Simulation summary

Compound  Space group  Case  Theory  Result
CaPdNiAl5  Imm2  -  DFT-PBEsol  formation energy per atom -0.55 eV atom⁻¹
Bi2Sb2S3  R-3m, No. 166  v_S (q = 0) (6-fold site), 28-atom cell  r2SCAN+D3(BJ)  average nearest-neighbor outward relaxation at the defect site -0.101 Å; largest atomic shift in the host crystal 0.160 Å
Al7PAs6  Cm  Si substituting for P, 1 in 5  DFT-PBEsol  substitutional energy 2.43 eV
HfTi3Si2C6  P3m1  neutral Si-on-Ti antisite (site 3 of 3), 48-atom cell, from the pure elements  DFT-r2SCAN  E_f 0.75 eV
CaNiGa6  P4/mmm  Al substituting for Ga (9-fold site), 1 in 24  BEEF-vdW  N(E) within ~0.4 eV of EF 0.279 states/eV per atom
Sc8Hf2Zr  P-1, No. 2  (110) slab, 8.6 Å film  DFT (LDA)  N(E) within ~0.2 eV of EF 1.690 states/eV per atom
GaAl3AsP2Bi  Cm, No. 8  -  DFT-PBEsol  volume 23.5 Å³/atom
ordered Cd0.25Hg0.75Se0.75Te0.25  R3m, No. 160  v_Cd (q = 0), 32-atom cell  DFT-HSE06  theoretical largest energy gap near the Fermi level 0.380 eV; theoretical E_LUMO − E_HOMO 0.000 eV